crystal	case	method	remark	result
an O vacancy with added N near the interface of amorphous SiO2 on amorphous InGaZnO4 (model 2)	0.5 Å into the amorphous InGaZnO4 from interface 1	TASK	one site in one model; the glass itself may hold the carrier; the same calculation in HSE06 missed its lab check	(0/-1) charge transition level above the VBM of amorphous InGaZnO₄ 0.94 eV
O vacancy with 2 N in place of 2 O beside it near the interface of amorphous Al₂O₃ on amorphous InGaZnO₄	within non-crystalline Al₂O₃, 1.2 Å from interface no. 1	TASK	one site in one model; one charge is only metastable; the glass itself may hold the carrier; includes a wider rearrangement of the stack; an unsure charge correction; the same calculation in HSE06 missed its lab check	(+2/+1) charge transition level above the VBM of amorphous InGaZnO₄ 0.07 eV